Simulation summary

According to PBEsol ΔSCF on r²SCAN+rVV10 geometries, an I atom (in I2Si; bonded to Si) of reacted SiI4 (split into I2Si (on Co and Si) and 2 × I (on Co and Si)) on bare CoSi2(111), ending in a Si-Co-Si trilayer (coverage 0.91 per nm²) (remark: its lab check passed, but had no case like this; other products may be lower) has an EB(I 3d5/2) (EF = 0, calibrated to one experimental line) of 619.77 eV.
According to r²SCAN ΔSCF on r²SCAN+rVV10 geometries, an I atom (bonded to Hf; accepting an H bond from N; one of 4 alike) of intact adsorbed HfI4 on NH-terminated TiN(111) (1 ML of NH on the sites of the next N layer) (coverage 1.08 per nm²) (remark: its lab check passed, but had no case like this; an idealized termination) has an EB(I 3d5/2) (EF = 0, calibrated to one experimental line) of 618.60 eV.
At the r²SCAN ΔSCF on r²SCAN+rVV10 geometries level, an I atom (in HfI2; bonded to Hf, and to Ni of the surface; one of 2 alike) of reacted HfI4 (split into HfI2 (on Ni and Si), I (on Ni) and I (on Si)) on clean NiSi(010) (Pnma setting, b the shortest axis) (coverage 0.89 per nm²) (remark: its lab check passed, but had no case like this; the thin slab distorts; the surface is metastable, as it has a lower form; other products may be lower) shows an EB(I 3d5/2) (EF = 0, calibrated to one experimental line) of 619.30 eV.
At the HSE06 ΔSCF on r²SCAN+rVV10 geometries level, an I atom (bonded to Hf; one of 4 alike) of intact adsorbed HfI4 on TMS-silylated amorphous SiO2 with 2.1 O-SiMe3 and 2.1 OH per nm² (coverage 0.69 per nm²) (remark: its lab check passed, but had no case like this; one small patch, and a learned potential made the glass; the surface is metastable, as it has a lower form) shows an I 3d5/2 binding energy (referenced to the vacuum level of the adsorbate-free surface, calibrated to one measured line) of 623.83 eV.